First-principles data

Calculations on Zr<sub>4</sub>CuGa(101) surface [P4/mcc, No. 124] (8.1 Å thick film) with MACE-MPA-0 (machine-learned potential) yield an E<sub>surf</sub> of 1.56 J/m².
Calculations on a W substitutional on vanadium (W<sub>V</sub>) in 1T-VS<sub>2</sub> (substituted fraction x = 1/9) with rVV10 yield an energy of substitution of 0.91 eV.